Simulation summary

Calculations on BaCu2Ga (#194) with r2SCAN+rVV10 yield a spectral width of the transparent region above the lowest plasmon frequency of 0.00 eV, a width of the energy window where the principal components of Re ε differ in sign of 0.00 eV, a chroma √(a*² + b*²) of 15, a L* of 82, a red–green coordinate a* of -6 and a b* of 14.
With DFT-r2SCAN, we obtain for NaHCl2 (Pnnm) an enthalpy of formation of -1.3 eV per atom.
Calculations on Fe2N (diiron nitride) (#58) with DFT-r2SCAN yield a density ρ of 6.95 g/cc, an atomisation energy per atom of 4.71 eV per atom and a total DOS at the Fermi energy of 0.535 per eV per atom. Experimentally, Fe2N (phase not stated) has a density of 7.08 g/cm³ (X-ray density).
Calculations on PtAu2Br6 (P-31m) with rev-vdW-DF2 yield a density ρ of 7.66 g/cc and a total DOS at the Fermi energy of 0.07 per eV per atom.
Calculations on Mg2InTe2I3 (#156) with r2SCAN+rVV10, averaged at 300 K yield a mean hole effective mass m_h* of 1.54 m0.
With DFT-r2SCAN, we obtain for Rb2KAs (#225) an ε_inf of 5.86.
Calculations on PdH (palladium hydride) (#156) with isotropic Eliashberg theory in PBEsol yield a T_c (isotropic Migdal–Eliashberg) of 1.8 K. As measured, PdH (Fm-3m) has a superconducting temperature of 8.8 K.
With DFT-r2SCAN, we obtain for Zn4P2Se (#137) a net spin moment of 0.0 Bohr magnetons per atom.
With r2SCAN+rVV10, we obtain for BaCeO3 (barium cerate) (#221) an enthalpy of formation of -3.4 eV per atom. Experiment gives BaCeO3 (Pnma) a formation enthalpy of -1686.5 kJ/mol (298.15 K, calorimetry).
Calculations on SrBr2F (I4/mmm) with DFT-HSE06 yield a computed E_g^dir of 3.11 eV.
With DFT-r2SCAN, we obtain for Ti4Mo3Zn (#123) an enthalpy of formation of -0.1 eV per atom.
With r2SCAN, averaged at 300 K, we obtain for CrRuP4 (#10) a mean hole effective mass m_h* of 1.33 m0.
With rev-vdW-DF2, we obtain for TaO2(OCN) (P21) a density ρ of 4.72 g/cc and a ΔE vs. competing phases of 157 meV per atom.
With DFT-r2SCAN, we obtain for CsCl-type LuHg (Pm-3m) a line resistivity at 8 nm linewidth and 300 K (square cross-section, r2SCAN) of 28.4 μΩ-cm.
Calculations on YGeSbO6 (#8) with DFT-HSE06 yield a net spin moment of 0.0 Bohr magnetons per atom.
With DFT-r2SCAN, we obtain for Ba3Ga2Si2 (#71) a density ρ of 4.71 g/cc, a ΔE vs. competing phases of -5 meV per atom, an atomisation energy per atom of 3.58 eV per atom and a total DOS at the Fermi energy of 0.35 per eV per atom.
Calculations on KYO2 (#194) (carriers: electrons) with a calculation of masses (PBEsol's bands fitted to HSE06's, without spin-orbit coupling) yield a minimum vertical separation between the two lowest conduction bands near the CBM (HSE06) of 0.67 eV.
Calculations on TlSmO2 (#166) with DD-RSH-CAM (remark: 4f levels left out) yield a computed smallest vertical gap relative to the band gap E_g, both from DD-RSH-CAM of 0.00 eV.
With DFT-r2SCAN, we obtain for Ca2Ga2I (#194) a mean atomic volume of 27 A^3/atom.
Calculations on Ca2Mg3Ag (P63/mmc) with DFT-r2SCAN yield a mean atomic volume of 26 A^3/atom.
With HSE06+D3, we obtain for LiCaP (Pnma) a computed VBM–CBM gap of 1.8 eV.
With r2SCAN+rVV10, we obtain for CaEuSnCl6 (#149) a ¹¹⁹Sn Mössbauer quadrupole splitting ΔE_Q of 0.29 mm/s.
Calculations on CsBr2F (#129) with r2SCAN+rVV10 yield an enthalpy of formation of -1.5 eV per atom.
With DFT-r2SCAN, we obtain for NaTcO3 (Pm-3m) a lowest plasma energy E_p over electric-field directions of 4.28 eV, a total solar absorptance of a smooth, flat surface of 41 % and a luminous transmittance T_lum at a film thickness of 20 nm of 72 %.
With r2SCAN, from the Fermi surface, we obtain for SrCaCu2O4 (#38) a mean intraband plasma frequency of 3.21 eV.
Calculations on K2CrO4 (potassium chromate(VI)) (#62) with DFT-r2SCAN yield a computed VBM–CBM gap of 3.3 eV.
With DFT-r2SCAN, we obtain for CrB-type YGe (Cmcm) a minimum plasma frequency over all directions of 2.02 eV, a largest plasma energy ħω_p along any direction of 5.71 eV, a root-mean-square band velocity at E_F of 5.50 10⁵ m/s, a resistivity scaling figure of merit ρ_0 × λ of 18.4 10⁻¹⁶ Ω m², a resistivity–mean free path product along the most favorable axis of 8.3 10⁻¹⁶ Ω m² and a ρ_0λ along the worst transport axis of 69.8 10⁻¹⁶ Ω m².
With DFT-r2SCAN, we obtain for Rb2LiAlF6 (#139) a density ρ of 4.01 g/cc, a ΔE vs. competing phases of 24 meV per atom and an atomisation energy per atom of 4.64 eV per atom.
With DFT-r2SCAN, we obtain for YAuSi (#194) a transport spin polarisation P_t (negative for minority spin) of 0.0 %, a minimum plasma frequency over all directions of 3.05 eV, a largest plasma energy ħω_p along any direction of 3.81 eV, a resistivity scaling figure of merit ρ_0 × λ of 21.1 10⁻¹⁶ Ω m², a resistivity–mean free path product along the most favorable axis of 20.5 10⁻¹⁶ Ω m² and a ρ_0λ along the worst transport axis of 21.4 10⁻¹⁶ Ω m².
With DFT-r2SCAN, we obtain for GaSi2As (I-42d) a mean atomic volume of 21 A^3/atom.
With phonons alone in PBEsol, at 300 K, we obtain for SrAu2Si2 (#139) an electron mean free path at 300 K of 9.6 nm.
Calculations on KNa2Ni2N2 (Immm) with r2SCAN+rVV10 yield a net spin moment of 0.0 Bohr magnetons per atom.